Simulation summary

Compound; Space group; Case; Functional; Remark; Defect formation enthalpy ΔH_f [eV]
Rh3La2Ge; R-3m; neutral boron interstitial, relative to the pure elements, supercell of 24 atoms; PBEsol; -; 1.9
GaIn2P2As; P-3m1; neutral phosphorus vacancy, relative to the pure elements, supercell of 24 atoms; HSE06; doubtful: it includes the strain energy of another functional's geometry; -0.1
AuNiSr2N; P4/mmm; neutral nitrogen vacancy, relative to the pure elements, supercell of 30 atoms; OFR2; doubtful: it includes the strain energy of another functional's geometry; 3.2
Ga2Sr3As4; C2/c; neutral gallium vacancy, relative to the pure elements, supercell of 36 atoms; PET-OMat-S (machine-learned potential); -; 2.5
Zn3Ag9La; P-1; neutral zinc vacancy (next to 10 Ag), relative to the pure elements, supercell of 26 atoms; r2SCAN; -; 0.9
MgCdS2; P3m1; neutral Mg-on-Cd antisite (site 1 of 2), 32-atom cell, from the pure elements; mBEEF; -; -1.8
BiKO3; Pn-3; neutral oxygen vacancy (2-fold site), relative to the pure elements, supercell of 60 atoms; optB88-vdW; -; 1.3
NbTi3N; Pm-3m; neutral nitrogen vacancy, relative to the pure elements, supercell of 35 atoms; r²SCAN+D3(BJ)+SOC; -; 4.7
BiAuSr; F-43m; neutral gold vacancy, relative to the pure elements, supercell of 24 atoms; PET-MAD-S 1.6 (machine-learned potential); -; 0.4
ordered W0.75Mo0.25O2; Cm; neutral oxygen vacancy (site 4 of 8), relative to the pure elements, supercell of 36 atoms; r²SCAN+rVV10; doubtful: it includes the strain energy of another functional's geometry; 5.1
cubic Laves phase Fe2Yb; -; neutral ytterbium vacancy, 24-atom cell, Yb-rich growth conditions; r2SCAN; -; 1.2
Zn2Cd3MgO6; Pm; neutral cadmium vacancy (site 3 of 3), relative to the pure elements, supercell of 24 atoms; vdW-DF2; doubtful: it includes the strain energy of another functional's geometry; 4.6
Sb2Te5; -; neutral antimony vacancy in a sheet, 35-atom cell, Sb-rich growth conditions; PET-OMat-S (machine-learned potential); -; 0.9
RbPd2F5; Imma; neutral Pd vacancy (4-fold site), 32-atom cell, from the pure elements; PET-MAD-S 1.6 (machine-learned potential); -; -0.1
CdTlSbBr6; P312; neutral hydrogen interstitial, relative to the pure elements, supercell of 27 atoms; HSE06; doubtful: it includes the strain energy of another functional's geometry; 1.6
Sn2Pb4S3Se3; Pmm2; neutral selenium vacancy (site 2 of 3), relative to the pure elements, supercell of 24 atoms; PBEsol; -; 2.1
braggite (Pt3PdS4); -; neutral palladium-on-sulfur antisite, relative to the pure elements, supercell of 32 atoms; r2SCAN; -; 2.8
NpS; Pm-3m; neutral neptunium vacancy, 32-atom cell, Np-rich growth conditions; N12; doubtful: it includes the strain energy of another functional's geometry; -0.5
ZnVSrF6; P312; neutral vanadium self-interstitial, relative to the pure elements, supercell of 27 atoms; PBEsol; -; 3.0
Ru6ScP4; P-6m2; neutral ruthenium-on-phosphorus antisite (6-fold site), relative to the pure elements, supercell of 33 atoms; PBEsol; -; 3.8
Bi4ZnMgCa2; I-4m2; neutral zinc-on-bismuth antisite (4-fold site), relative to the pure elements, supercell of 32 atoms; WC; doubtful: it includes the strain energy of another functional's geometry; 1.8
SnHgAs2; I-42d; neutral arsenic-on-mercury antisite, relative to the pure elements, supercell of 32 atoms; HSE06; doubtful: it includes the strain energy of another functional's geometry; 1.8
Au2Nb; I4/mmm; neutral niobium-on-gold antisite, 27-atom cell, Nb-rich growth conditions; LDA; doubtful: it includes the strain energy of another functional's geometry; -0.1
Sc2Te; I4/mmm; neutral hydrogen interstitial, 30-atom cell, Sc-rich growth conditions; PET-OMat-S (machine-learned potential); -; -0.7